{"formula": "GaAlNP", "sg": "P3m1", "xc": "DFT-PBEsol", "atomic volume [Å³/atom]": 15.1}
{"formula": "RbLiSO4", "sg": "F-43m", "xc": "DFT-r2SCAN", "remark": "doubtful", "directionally averaged hole effective mass (harmonic mean) [m_e]": 2.640}
{"formula": "KBaSb", "sg": "P63/mmc", "xc": "PET-OMat-S (machine-learned potential)", "lowest Γ-point phonon frequency excluding acoustic modes (imaginary reported as negative) [cm⁻¹]": -31.57}
{"formula": "Po3Se2S4", "sg": "P1", "xc": "DFT (LDA)", "remark": "doubtful: it relaxed to a cell whose proportions differ from the given one's by over 8%", "transverse elastic wave velocity in the polycrystal [km/s]": 1.899, "Debye temperature Θ_D from the average sound velocity [K]": 214.3}